Computed values

DFT (r2SCAN) predicts that the Sc2MoAl3(10-11) surface in R-3m has a surface energy γ of 1.78 J/m2. DFT (r2SCAN) gives the MgAl2SiN4(010) surface in Pmn2_1 a surface energy γ of 2.14 J/m2. DFT (r2SCAN) predicts that the Zr2TaC2(010) surface in C2/c has a surface energy γ of 2.56 J/m2. DFT (r2SCAN) predicts that the HfCo3B2(10-10) surface in P6/mmm (NM calculation) has a surface energy γ of 2.83 J/m2. DFT (r2SCAN) gives the MgTaN2(10-14) surface in R-3m a surface energy γ of 1.14 J/m2. r2SCAN+rVV10 predicts that the elpasolite Cs2NaInCl6(331) surface has a surface energy γ of 0.37 J/m2. DFT (r2SCAN) gives the MgPdTeO6(211) surface in P4_2nm (remark: may be polar) a surface energy γ of 1.52 J/m2. r2SCAN+rVV10 gives the CsIr2B2(111) surface in Fddd a surface energy γ of 0.56 J/m2.